Formula & Symmetry & System & Functional & Remark & Result \\
\hline
Ba6MoWO12 & R-3 & - & DFT-PBEsol & - & static dielectric constant 18.3 \\
CrWCN & P3m1 & (11-20) surface, 7.0 Å film & hybrid DFT (HSE06) & - & calculated band gap 0.00 eV \\
Ca$_2$Ag & I4/mmm & Au on the Ag site, 1 of 9 replaced & DFT-PBEsol & - & substitution energy -1.03 eV \\
2H-NbTe$_2$ & P6$_3$/mmc & - & r2SCAN+D3(BJ) & - & density of states within about 0.2 eV of the Fermi level 0.900 states/eV per atom \\
HgZn$_4$Te$_5$ & I-4m2 & - & HSEsol & - & calculated smallest direct gap 1.432 eV \\
Sc$_4$Pd$_2$Ag & R-3m & (0001) surface plane, film 7.4 angstroms in thickness & hybrid DFT (HSE06) & doubtful: it includes the strain energy of another functional's geometry & surface energy 1.04 J/m2 \\
HfTa$_2$Se$_6$ & C2/m & - & TM & - & density of states within about 0.2 eV of the Fermi level 0.499 states/eV per atom \\
Ba2TaO4 & I4/mmm & - & DFT-PBEsol & - & elastic constant C33 215.1 GPa; elastic constant C44 39.30 GPa; Poisson's ratio (Hill average) 0.304; longitudinal speed of sound in a polycrystal 5.121 km/s; transverse speed of sound in a polycrystal 2.719 km/s; elastic Debye temperature 361.6 K \\
MnCuGa & P6$_3$/mmc & - & PBEsol+DMFT & - & largest lasting moment of a d shell in the paramagnet 3.285 μB; largest instantaneous moment of a d shell 3.487 μB \\
CoNi$_2$Cu & P4/mmm & neutral Co antisite on the Cu site, 32-atom supercell, elemental reference states & SOGGA & doubtful: it includes the strain energy of another functional's geometry & formation energy 0.25 eV \\
Ir$_3$Ga$_2$Al & P4/mmm & - & MS1 & doubtful: it includes the strain energy of another functional's geometry & formation energy -0.60 eV/atom \\
Sr$_2$Pd$_2$Ag & P4/mbm & Zn on the Pd site, 1 of 12 replaced & DFT (r2SCAN) & - & lattice constant a 7.637 Å; lattice constant c 4.277 Å; mean distance from the doped site to its 9 nearest neighbours 3.082 Å; change in volume per atom 1.006 % \\